Computed values

r2SCAN run on Hf5OSn3 in P63/mcm, No. 193 finished: shear modulus of elasticity = 61 GPa, Young's modulus E = 159 GPa
r2SCAN+rVV10 run on CePa2O7 in R-3m finished: shear modulus of elasticity = 73 GPa, Young's modulus E = 195 GPa